formula; symmetry; theory; result
Si, doped with 10^19.83 cm⁻³ Ga, grown at 1100 °C; -; VASP (PBEsol with hybrid band edges); "log10 of the hole concentration in cm⁻³ 19.83; acceptor ionization energy EA 0.0431 eV"
Tb2YNi2; #12; r²SCAN; "crystal density 7.74 g/cc; formation energy with respect to competing phases 3 meV/atom; DOS at EF 0.77 per eV per atom"
ScMg2; #164; r²SCAN; mean atomic volume 23.7 Å3/atom
Bi2Zn5Si4F36; #147; HSE06+D3; formation energy from the elements -2.68 eV/atom